Simulation summary

SiGe7 (P-43m), neutral interstitial H, 64-atom cell | GFN1-xTB (tight binding) | calculated HOMO-LUMO gap: 0.000 eV
LaTaO4 (P2/c), (010) surface, 11.3 Å film | r²SCAN+D3(BJ)-ATM | calculated min. direct gap: 4.484 eV
Ba2TiRuO6 (P4/mmm) | LDA | average DOS within approximately ±0.4 eV of the Fermi level: 0.371 states/eV per atom | Voigt–Reuss–Hill shear modulus: 118.2 GPa | E_Hill: 297.2 GPa | elastic stiffness constant C11: 349.0 GPa | elastic stiffness constant C12: 124.5 GPa | elastic stiffness constant C13: 126.1 GPa
AgAl5S8 (F-43m) | HSE06@PBE | calculated width of the largest electronic gap close to EF: 2.470 eV | calculated HOMO-LUMO gap: 2.470 eV
KSnO3 (P4mm) | PBEsol | elastic stiffness constant C11: 111.5 GPa | elastic stiffness constant C12: 65.68 GPa | elastic stiffness constant C13: 33.80 GPa | elastic stiffness constant C33: 48.00 GPa | elastic stiffness constant C44: 21.81 GPa
VCl3 (R-3) | r2SCAN | total magnetic moment per atom: 0.50 μB/atom
MgCdSn2O6 (R3), neutral Sn monovacancy (site 2 of 2), 40-atom cell, from the pure elements | PBE+D3 (remark: doubtful: it includes the strain energy of another functional's geometry) | energy of formation: 10.57 eV
fluorite-type NiSi2, (110) surface, 5.8 Å film | LDA | average DOS within approximately ±0.2 eV of the Fermi level: 0.456 states/eV per atom
HfVO4 (Pc), (010) surface, 4.9 Å film | PW91 (remark: doubtful: it includes the strain energy of another functional's geometry) | surface energy: 0.79 J m-2
MnAlGe, (100)-oriented film, about 10 Å thick | vdW-DF2 | total magnetic moment per atom: 0.77 μB/atom
WSTe (P-3m1), sheet, 2 layers | PW91 | EA: 4.72 eV
D023 ZrAl3 (I4/mmm), neutral Zr antisite on the Al site (site 1 of 3), 40-atom cell, Al-rich | r2SCAN | energy of formation: 4.08 eV
BiSbSeTe2, neutral Sb-on-Bi antisite (next to 3 Se and 3 Te) in a sheet, 20-atom cell | SCAN (remark: doubtful) | ionisation energy: 5.92 eV
Li2GaAlO4 (C2/m), (010) surface, 5.8 Å film | PBE | ionisation energy: 6.29 eV
Sn2Ge5Si (I-4), B substituting for Si, 1 in 4 | RPBE | calculated width of the largest electronic gap close to EF: 0.301 eV | calculated HOMO-LUMO gap: 0.000 eV
wurtzite ZnSe, (10-10) surface, 3.4 Å film | WC | ionisation energy: 5.69 eV; vs lab value: ZnSe (F-43m): ionisation energy 6.76 eV
Pb5S4Se (I4/mmm) | LDA (remark: doubtful: the gap is so narrow that the bands may be crossed or inverted) | calculated band gap: 0.03 eV
anticotunnite Na2S, (001) surface, 16.6 Å film | HSE06@PBE | calculated min. direct gap: 2.906 eV
Cd2SnSiO6 (R3) | MACE-MPA-0 (machine-learned potential) | S-wave velocity of the polycrystalline material: 2.984 km s⁻¹ | Debye characteristic temperature from elastic data: 437.6 K
PbHfSi3O9 (P-6c2) | HSE06@PBE | calculated band gap: 5.05 eV
A7 Sb, (11-20) surface, 6.6 Å film | r2SCAN | calculated min. direct gap: 0.445 eV
GeSb2Se4 (R3m) | MS2 | calculated width of the largest electronic gap close to EF: 0.279 eV | calculated HOMO-LUMO gap: 0.279 eV
Ta2WMoAl12 (Pmmm) | PBEsol | formation energy: -0.25 eV per atom
Sr2CaO3 (P-3m1), N substituting for O (next to 3 Ca and 3 Sr), under -2.4% of biaxial strain in the (0001) plane ({111} on the underlying cubic axes), 8.33% N | revPBE | net spin magnetic moment per cell: 1 Bohr magnetons | max. atomic spin moment ms: 0.268 Bohr magnetons